Calculated properties

With r2SCAN meta-GGA, we obtain for IrPd21Ge8Te6 (space group #8) a mass density of 9.89 g/cm^3, a formation energy ΔEcp relative to the most competing phases of 48 meV/atom, an E_coh per atom of 4.25 eV atom⁻¹ and a density of states at the Fermi level of 0.32 per eV per atom.
With r²SCAN+rVV10, we obtain for CsTiReN4 (space group #166) a mass density of 4.88 g/cm^3, a formation energy ΔEcp relative to the most competing phases of 80 meV/atom and an E_coh per atom of 5.45 eV atom⁻¹.